Tl2PBi (space group I-42d) was studied in PET-OMAD-S (machine-learned potential), where its C44 equals 19.18 GPa, its Poisson's ratio (Hill) equals 0.344, its longitudinal sound velocity v_l (polycrystalline) equals 2.622 km/s, its transverse acoustic velocity v_T in polycrystalline form equals 1.279 km/s and its θ_D from elastic constants equals 133.4 K.
Within r²SCAN+D3(BJ), In5BiS2Se2Te5 (space group Cm) is found to have a formation energy of -0.5 eV/atom.